Calculated properties

Compound  Theory  Remark  Permeation barrier across the sheet, referenced to the lowest-energy site [eV]
one Nb atom on free-standing monolayer 1H-MoTe2 with O in place of one Te of the upper face  rev-vdW-DF2 on r²SCAN+rVV10 geometries  not checked against measurements; the top is a crossing of two electronic states; assumes that the spin changes freely  4.10
isolated W atom on a suspended pristine 1T-PtSe₂ monolayer  RPBE on r²SCAN+rVV10 geometries  not checked against measurements; at its deepest site the atom has taken the place of one Pt, which it pushed off  1.01
one Nb adatom on unsupported graphene with a divacancy whose 4 edge carbons are replaced in alternation by N and O  r²SCAN+rVV10  not checked against measurements; leaving the opening costs more  2.88
single Cd atom on freestanding 1H-MoTe₂ monolayer with an Te divacancy formed by removing the top and bottom Te atoms of one column  RPBE on r²SCAN+rVV10 geometries  not checked against measurements; may not be converged; at its deepest site the atom has taken the place of one Mo, which it pushed off  0.73
single Zr atom on suspended single-layer 1T-TiS₂ with one V_S in the top face  rev-vdW-DF2 on r²SCAN+rVV10 geometries  not checked against measurements; the atom pulls one of the sheet's from its place; assumes that the spin changes freely; a lower state that displaces an atom of the sheet isn't counted  1.07
lone yttrium adatom on suspended monolayer 1H-MoTe₂ with one oxygen dopant replacing an Te atom of the upper face  RPBE on r²SCAN+rVV10 geometries  not checked against measurements; assumes that the spin changes freely; at its deepest site the atom has taken the place of one Mo, which it pushed off  2.37
one V atom on free-standing monolayer 1T-TiS2 with two S vacancies, one in each face and as close as they can be  r²SCAN+rVV10  not checked against measurements; the empty opening is metastable; assumes that the spin changes freely; a lower state that displaces an atom of the sheet isn't counted  1.24
single Mg atom on freestanding pristine monolayer InSe  HSE06+rVV10 on r²SCAN+rVV10 geometries  not checked against measurements; may not be converged; a lower state that displaces an atom of the sheet isn't counted  1.14
one Au atom on free-standing monolayer 1H-MoTe2 with two Te vacancies, one in each face and as close as they can be  RPBE on r²SCAN+rVV10 geometries  not checked against measurements; leaving the opening costs more; at its deepest site the atom has taken the place of one Mo, which it pushed off  0.54